Computed values

crystal; system; method; remark; result
vacuum-separated Hf0.5Zr0.5O2 (001) slab containing 4 cation planes and constructed from the nonpolar orthorhombic structure (space group Pbcn); indices based on a 5.0 × 5.7 × 5.2 Å unit cell, layered Hf/Zr ordering, bare surfaces; one-shot HSE06 on r2SCAN+rVV10 orbitals and geometries; "this method missed its lab check; the k-mesh can miss a band edge"; ionisation potential from the bulk valence band maximum averaged over the two faces 8.27 eV
a free-standing (110) film of 8 cation layers cut from monoclinic (P21/c) HfO2; bare; r2SCAN+rVV10; "the same calculation in HSE06 missed its lab check; the k-mesh can miss a band edge"; ionisation potential from the bulk valence band maximum averaged over the two faces 6.19 eV
(100)-cut slab of B1-MgO (Fm-3m) with 8 cationic layers and vacuum on both sides; 2×2 cell, with 1 × (O replaced by 2 F) on each face per 35 Å² cell; one-shot HSE06 on r2SCAN+rVV10 orbitals and geometries; "this method missed its lab check; the k-mesh can miss a band edge"; ionisation potential from the bulk valence band maximum averaged over the two faces 7.81 eV
a free-standing (111) film of 2 cation layers cut from cubic (Fm-3m) ZrO2; bare, held to its symmetry; r2SCAN+rVV10; "the same calculation in HSE06 missed its lab check; keeps its phase only while its symmetry is held; the k-mesh can miss a band edge"; ionisation potential from the bulk valence band maximum averaged over the two faces 7.02 eV
freestanding anatase-phase (I41/amd) TiO2 nanosheet with (001) faces and 6 cation layers; 2×2 cell, with 1 × (O replaced by 2 Cl) on each face per 57 Å² cell; r2SCAN+rVV10; "the same calculation in HSE06 missed its lab check; the k-mesh can miss a band edge"; ionisation potential from the bulk valence band maximum averaged over the two faces 8.55 eV
unsupported w-ZnO(10-10) film (P6_3mc, 6 cation layers); 1 adsorbed NH3 per face in a 2×1 cell (34 Å²); one-shot HSE06 on r2SCAN+rVV10 orbitals and geometries; "not checked against measurements; sensitive to the arrangement of H; the k-mesh can miss a band edge"; "E_vac − E_VBM at the surface with the higher E_vac 5.00 eV; ionization energy (IE) on the side with the lower vacuum energy 4.97 eV; higher-vacuum-level-side electron affinity 2.35 eV; electron affinity (EA) on the lower-vacuum-level side 2.32 eV; calculated band gap Eg (counting any surface states) 2.65 eV"
a free-standing (110) film of 8 cation layers cut from cubic (fluorite, Fm-3m) CeO2; with 1 H2O taken up on each face per 42 Å² cell; one-shot HSE06 on r2SCAN+rVV10 orbitals and geometries; "this method missed its lab check; sensitive to the arrangement of H; the k-mesh can miss a band edge"; "ionisation energy from the bulk band edge (face with the higher vacuum level) 6.93 eV; depth of the bulk valence band maximum below the lower of the two surface vacuum levels 6.88 eV"
free-standing Hf0.5Zr0.5O2 slab (parent phase: monoclinic P21/c, orientation: (-111), cation layers: 6); Hf and Zr in alternate planes, bare, doped with 1 Sr for Hf and 1 O vacancy per 44 Å² cell, dopants in the middle layers; one-shot HSE06 on r2SCAN+rVV10 orbitals and geometries; "not checked against measurements; the k-mesh can miss a band edge"; "E_vac − E_VBM at the surface with the higher E_vac 7.60 eV; ionization energy (IE) on the side with the lower vacuum energy 7.48 eV; higher-vacuum-level-side electron affinity 2.85 eV; electron affinity (EA) on the lower-vacuum-level side 2.74 eV; calculated band gap Eg (counting any surface states) 4.74 eV"
isolated slab with 6 metal-atom layers built from bulk ferroelectric Pca21 Hf0.5Zr0.5O2 in the (100) orientation; polar axis c, Hf and Zr in alternate planes, 1×2 cell, bare, doped with 2 Y for Hf and 1 O vacancy per 51 Å² cell, dopants in the second cation layer at the face with the lower vacuum level before doping; one-shot HSE06 on r2SCAN+rVV10 orbitals and geometries; "not checked against measurements; the doped film is only metastable; the k-mesh can miss a band edge"; "ionisation energy (face with the higher vacuum level before doping) 8.36 eV; ionisation energy (face with the lower vacuum level before doping) 7.77 eV; electron affinity (face with the higher vacuum level before doping) 3.49 eV; electron affinity (face with the lower vacuum level before doping) 2.91 eV; calculated band gap Eg (counting any surface states) 4.87 eV"
free-standing (10-10) film of 4 cation layers cut from hexagonal (P-3m1) La2O3; orientation given in the axes of a 3.9 × 3.9 × 6.1 Å cell, both faces clean; HSE06 on r2SCAN+rVV10 geometries; "not checked against measurements; it may have no barrier to the lower form; only metastable; the k-mesh can miss a band edge"; "E_vac − E_VBM at the surface with the higher E_vac 5.58 eV; ionization energy (IE) on the side with the lower vacuum energy 5.55 eV; higher-vacuum-level-side electron affinity 1.47 eV; electron affinity (EA) on the lower-vacuum-level side 1.44 eV; calculated band gap Eg (counting any surface states) 4.11 eV"
free-standing (110) film of 10 cation layers cut from zinc blende (F-43m) AlN; orientation given in the axes of a 4.4 × 4.4 × 4.4 Å cell, both faces clean; one-shot HSE06 on r2SCAN+rVV10 orbitals and geometries; "not checked against measurements; the k-mesh can miss a band edge"; "VBM depth below the mean vacuum level of the two faces 6.49 eV; electron affinity averaged over both surfaces 2.47 eV; calculated band gap Eg (counting any surface states) 4.02 eV"
isolated slab of 6 cation layers cleaved from bulk rutile SnO2 (P42/mnm) along the (101) plane; 1 O replaced by 2 F apiece on each surface per 27 Å² cell; one-shot HSE06 on r2SCAN+rVV10 orbitals and geometries; "not checked against measurements; the k-mesh can miss a band edge"; VBM depth below the mean vacuum level of the two faces 9.98 eV
a free-standing (-111) film of 6 cation layers cut from monoclinic (P21/c) HfO2; bare, doped with 2 Sc for Hf and 1 O vacancy per 44 Å² cell, dopants in the middle layers; r2SCAN+rVV10; "not checked against measurements; the k-mesh can miss a band edge"; "E_vac − E_VBM at the surface with the higher E_vac 6.85 eV; ionization energy (IE) on the side with the lower vacuum energy 6.71 eV; higher-vacuum-level-side electron affinity 3.34 eV; electron affinity (EA) on the lower-vacuum-level side 3.21 eV; calculated band gap Eg (counting any surface states) 3.51 eV"
unsupported (10-10) slab of corundum-type α-Ga2O3 (space group R-3c) containing 7 cation layers; orientation given in the axes of a 5.0 × 5.0 × 13.4 Å cell, both faces clean; one-shot HSE06 on r2SCAN+rVV10 orbitals and geometries; "this method missed its lab check; the k-mesh can miss a band edge"; ionisation potential from the bulk valence band maximum averaged over the two faces 8.72 eV